When AgCuIn$_2$Bi$_2$(110) (F222) (4.8 Å thin film) is calculated with HSEsol, the density of electronic states g(E) within roughly 0.2 eV on either side of the Fermi level is 0.203 states/eV per atom.

When HfAgZn (P-62m) is calculated with HSE12s, the density of electronic states g(E) within roughly 0.2 eV on either side of the Fermi level is 0.428 states/eV per atom.

We ran DFT-r2SCAN on a (110)-oriented film of Co$_2$PtAl$_3$ (thickness t ≈ 8 Å (ordered-cell indices), Si substitution at the outermost Al sites) and found that its density of electronic states g(E) within roughly 0.2 eV on either side of the Fermi level is 0.309 states/eV per atom, its spin polarisation near the Fermi level is 6.63 % and its largest atomic spin magnetic moment is 1.283 μB.

When VB$_3$ (C2/m) is calculated with DFT-r2SCAN, the density of electronic states g(E) within roughly 0.2 eV on either side of the Fermi level is 0.178 states/eV per atom.